First-principles data

Ca₂H(BH₄)₃ [P1]
functional: r²SCAN, under hydrostatic pressure
bulk modulus K under hydrostatic loading: 15 GPa